Calculated properties

amorphous InGaZnO4 of low density (4.75 g/cm³), O atom (bonded to 2 Ga and 1 Zn; 3.48 Å from the defect) at interstitial H (charge -1; as a hydroxyl; nearest metals Zn at 2.3 Å, In at 2.6 Å, In at 2.7 Å, In at 2.8 Å and Ga at 2.9 Å) by HSE06 on r²SCAN geometries (remark: such values missed their lab check; a learned potential made the glass; metals trap two of the electrons, and in HSE06 such forms are almost never as stable as charge +1; includes a lasting rearrangement of the glass; the sign means little, as η is near 1) → ¹⁷O quadrupolar coupling constant C_Q -5.39 MHz